Calculated properties

According to MACE-MPA-0 (machine-learned potential), Al8Ni7Co (space group No. 47) has a min. optical phonon freq. at Γ (imag. as negative) of 110.5 cm^-1.